DFT results

At the PET-OMAD-S (machine-learned potential) level, LaMo<sub>2</sub>Sn<sub>2</sub>C in P4/mmm, #123 shows a C44 of 68.75 GPa, a Poisson's ratio (Voigt–Reuss–Hill average) of 0.282, an aggregate compressional wave velocity V<sub>P</sub> of 5.108 km s⁻¹, a transverse sound velocity v<sub>t</sub> of the polycrystalline aggregate of 2.815 km s⁻¹ and a Debye temperature from elastic constants of 350.0 K.
At the r²SCAN level, HfTi<sub>4</sub>Mn in C2/m, #12 shows a lowest Γ-point phonon frequency excluding acoustic modes (imaginary reported as negative) of 113.1 cm^-1.